Formula	Symmetry	System	Theory	Remark	Result
gas-phase dissociation GeH(OMe)3⁻ → GeH(OMe)2⁻ + OCH3	-	-	ωB97M-V//ωB97X-D3(BJ)	not checked against measurements; the ion is at best metastable	energy of dissociation at 0 K 1.41 eV
CHCCHCC* dissociation into CHCCH* and C2* on Mo(110)	-	-	RPBE//rev-vdW-DF2	not checked against measurements	ΔE of reaction with adsorbates at infinite separation -0.43 eV
clean InN (10-10) facet	-	reaction Sc (adatom) + In (top layer) → Sc (top layer) + In (adatom) (an adatom's exchange into the top layer), 1.61 nm² cell	transition-state theory on RPBE//r2SCAN+rVV10	not checked against measurements	log10(k/s⁻¹) at 400 °C 11.0; log10(k/s⁻¹) at 550 °C 11.3; log10(k/s⁻¹) at 700 °C 11.6
near-interfacial oxygen vacancy in the Al2O3/Si(001) system	-	1.4 Å into the amorphous Al2O3 from interface 1, the upper (001) face of Si against Al2O3, at a site bonded to 2 Al + 1 Si	HISS	one site in one model; a lower structure may be missing; the same calculation in HSE06 missed its lab check	(+2/+1) charge transition level above the Si VBM 0.09 eV
c-Si	-	defect pair of a silicon self-interstitial and substitutional antimony, charge 0, spin 1/2, about Cs symmetry, nucleus: Sb with 2 Si at 2.45 to 2.47 Å, part of the defect and with the most spin	PBEsol on HSE06 geometries	-	¹²¹Sb NQCC -315 MHz; spin density integrated over the atom's Voronoi cell 0.319 electrons
reaction [WO2(HPO4)(OH)2(H2O)]²⁻ + H3PO4 ⇌ [WO2(HPO4)(H2PO4)(OH)(H2O)]²⁻ + H2O in aqueous solution	-	ligand, in any protonation state: phosphate	r2SCAN-D4/SMD//B3LYP-D4 with no outer waters	not checked against measurements, and ωB97M-V/SMD's mean absolute error on binding constants is 8.1 log units	logarithm of the equilibrium constant (log_10 K) at 25 °C 9.8
bare monoclinic HfO2(-111) slab	-	one impact of a neutral 25 eV H atom, incident along the normal, on a line that passes 0.80 Å from O 1.2 Å below the top and 1.59 Å from Hf 1.2 Å below the top, slab at 0 K, depths below the host's highest atom, negative above it	r2SCAN molecular dynamics	the slab is thin for this impact; one trajectory, not a mean	projectile depth position (t = 5.7 fs) 1.61 angstrom; projectile depth position (t = 6.7 fs) 2.23 angstrom; projectile depth position (t = 13.3 fs) 6.55 angstrom; projectile depth position (t = 16 fs) 8.15 angstrom; projectile depth position (t = 19.3 fs) 9.47 angstrom; projectile depth position (t = 25 fs) 11.76 angstrom
acid hydrolysis of the Si–O bond in the low-k organosilicate cluster model Si(OSiH3)(CH3)2-OSiH3 by aqueous H3O⁺	-	3 further explicit waters, etchant at 1 mol/L, associative path	r2SCAN-D4/SMD//B3LYP-D4	this method missed its lab check; probably too high, as the hydronium must stay beside the bond	relative Gibbs energy of the pre-reactive complex (25 °C, separated reactants as zero) 30.6 kJ mol⁻¹; Gibbs free energy of the first transition state (Si-O bond formation and H transfer) relative to the separated reactants at 25 °C 90.4 kJ mol⁻¹; free energy of the adduct intermediate relative to the isolated reactants at 25 °C 86.7 kJ mol⁻¹; Gibbs free energy of the product complex relative to the separated reactants at 25 °C 47.9 kJ mol⁻¹
surface reaction Ta(CH3)3Cl2* + AlI3* ⟶ Ta(CH3)3Cl* + AlClI3* on the Al-terminated Al3Ta(110) slab	-	-	harmonic transition-state theory on optB88-vdW//rev-vdW-DF2	the same calculation in rev-vdW-DF2 missed its lab check on barriers; a bond is so stretched that an adsorbate may be little more than its pieces; no saddle was found on the path; further bonds break past the saddle	log10 of the site-normalized backward rate constant in s⁻¹ at unit coverages, 300 °C 3.0
Cu	Fm-3m	foreign Mn atom on the (111) crystal face, unreconstructed, with the A step (close-packed, with a square microfacet), on the vicinal (557) surface with terraces 12.4 Å wide, one Mn per 7.6 Å of step, with Mn attached to the step as an adatom	DFT (PBEsol)	-	vertical distance above the unrelaxed step edge -0.08 angstrom; lateral offset from the unrelaxed step edge toward the lower terrace 2.15 angstrom; shortest manganese-copper distance 2.47 angstrom
F-terminated Ge(111)	-	reaction H2(g) + F* → H* + HF(g) (exchange with a surface group; the two bonds swap partners) at a surface Ge atom, 1.25 nm² cell	RPBE//r2SCAN+rVV10	not checked against measurements; a state may be no true minimum	backward barrier from the adsorbed products 1.61 eV
amorphous Zr2Al2O7 network	-	reaction Al-O + NH3 → Al-NH2 + H-O of one molecule with one Al-O bond, at one 1.85 Å bond picked as typical, with the attacked Al bonded to 6 O, and the leaving O to 2 Al and 1 Zr at angles of 111° and 114° to the bond	rev-vdW-DF2 on r2SCAN+rVV10 geometries	the same calculation in r2SCAN+rVV10 missed its lab check on reaction energies; a learned potential made the glass; other bonds change too; the search is unsure in glasses with a metal; the attacked bond doesn't fully break	reaction energy ΔE referenced to the isolated molecule and the bare glass, negative if favorable 1.65 eV
amorphous In-Zn oxide (In:Zn = 1:2)	-	O atom (bonded to 2 In and 1 Zn; to 3 In and 1 Zn without the defect; 3.95 Å from the defect) at interstitial H (charge -1; as a hydroxyl; nearest metals Zn at 2.5 Å, Zn at 2.5 Å, Zn at 2.7 Å, In at 2.9 Å and Zn at 3.1 Å)	r2SCAN meta-GGA	such values missed their lab check; a learned potential made the glass; it may ionize in a larger cell; metals trap two of the electrons, and in HSE06 such forms are almost never as stable as charge +1; includes a lasting rearrangement of the glass	¹⁷O quadrupole coupling C_Q (eQV_zz/h) 4.02 MHz; EFG asymmetry parameter η 0.25
4H-SiC(000-1) that is otherwise covered with H	-	reaction SiHCl3(g) → SiHCl2* + Cl* (dissociative adsorption) at two neighbouring top atoms (bare C and bare C), 0.98 nm² cell	HSE06-D3(BJ)//r2SCAN+rVV10	r2SCAN+rVV10 missed its lab check on barriers; a spin crossing wasn't calculated; its electronic state is in doubt	activation energy from the adsorbed state 0.77 eV; transition-state energy relative to the separated reactants 0.19 eV; reverse reaction barrier 3.44 eV; overall kinetic barrier (largest cumulative energy climb between any state and a later one) 0.77 eV
a-InGaZnO (In:Ga:Zn = 2:2:1)	-	O atom (bonded to 3 In and 1 Ga at 1.93 to 2.30 Å), defect-free, quenched sample 1	r2SCAN meta-GGA	such values missed their lab check; a learned potential made the glass	¹⁷O quadrupole coupling C_Q (eQV_zz/h) -3.24 MHz; EFG asymmetry parameter η 0.76
NH3 adsorbed on AlN(0001), with three F for every four top Al atoms	-	coverage 1.00 per nm², intact	r2SCAN+rVV10	not checked against measurements; the slab has an unscreened polarization field; a bond of the surface opens	adsorption energy E_ads (negative = exothermic) -2.81 eV
reaction Al(CH3)3* → Al(CH3)2* + CH3* on Al/Sc-terminated Al3Sc(111) precovered with 8.6 Cl per nm²	-	1.16 nm² cell	harmonic transition-state theory on RPBE//rev-vdW-DF2	may be too fast, as any rise to the separated fragments isn't counted; the reactant is unbound in this method, so this means little	log₁₀ of the forward rate constant k_f (s⁻¹) at 200 °C -7.6; log₁₀ of the forward rate constant k_f (s⁻¹) at 300 °C -4.4; log₁₀ of the forward rate constant k_f (s⁻¹) at 400 °C -2.2
2×1-reconstructed Si(001), otherwise H-terminated	-	reaction SiCl4(g) → SiCl3* + Cl* (dissociative adsorption; SiCl3 goes to the Ge atom and Cl to the Si atom) at the two atoms of one dimer (bare Si and bare Ge), 2.36 nm² cell	ωB97M-V//r2SCAN+rVV10	not checked against measurements	reactant adsorption energy (negative if bound) -0.52 eV; overall reaction energy, from the separated reactants to the product -2.56 eV
pseudomorphic V on Au(100)	-	-	r2SCAN+rVV10	this method missed its lab check on wetting	formation energy per atom of monolayer 1 relative to the unstrained bulk metal (negative = wetting) 0.66 eV; film growth energy per atom for monolayer 2, referenced to the relaxed bulk metal 0.11 eV; film growth energy per atom for monolayer 3, referenced to the relaxed bulk metal -0.08 eV; change in surface free energy from the first ML at 0 K, with the metal chemical potential set to the bulk metal 1.25 J/m^2; energy released per atom on forming the first monolayer from free gas-phase atoms (positive if exothermic) 4.25 eV; energy cost per atom of placing the first monolayer in the second layer, with the substrate's top layer above it -0.97 eV
α-cristobalite SiO2(101) surface with 2.4 OSi(CH3)3 and 2.4 OH groups per nm²	-	F atom (bonded to Si of the surface; accepting an H bond from O) of reacted SiF4 (split into CH3F3Si (with CH3 from the slab, with no bond to the surface) and F (on Si)), coverage 0.61 per nm²	r2SCAN ΔSCF on r2SCAN+rVV10 geometries	its lab check passed, but had no case like this; one of several forms of this termination; other products may be lower	F 1s core-level binding energy (CLBE, from the surface's pre-adsorption vacuum level, aligned to one measured peak) 691.66 eV
reaction Ti(N(CH3)2)2(C2H5)Cl* → Ti(N(CH3)2)2(C2H4)Cl* + H* on Al-terminated Al3Ti(110)	-	-	RPBE//rev-vdW-DF2	further bonds break past the saddle	activation barrier relative to the adsorbed reactant 0.53 eV
elementary step CH3CH2CC* → CH3CHCC* + H* at the Co/Si-terminated (110) surface of CoSi2	-	-	rev-vdW-DF2	this method missed its lab check	activation barrier relative to the adsorbed reactant 0.82 eV
Si2H6 adsorbed on Ni/Si-terminated NiSi(111) precovered with 2.6 Si per nm²	-	1.16 nm² cell	rev-vdW-DF2	-	net adsorbate charge (Bader partitioning of the electron density) -0.04 e; work function shift upon adsorption -0.07 eV; highest harmonic wavenumber of the adsorbate 2152 cm-1
surface reaction RuCl4* + AlH2* ⟶ AlH2Cl* + RuCl3* on the Al-terminated RuAl(100) slab	-	-	rev-vdW-DF2	-	Ru-Cl separation at the saddle point for the dissociating bond 3.03 angstrom; r(Cl···Al) of the newly forming bond in the transition structure 3.16 angstrom; magnitude of the imaginary frequency at the transition state in the rigid-slab approximation 135 cm-1; net Bader charge of the adsorbate at the transition state -3.71 e; zero-point energy contribution to the forward activation barrier -0.01 eV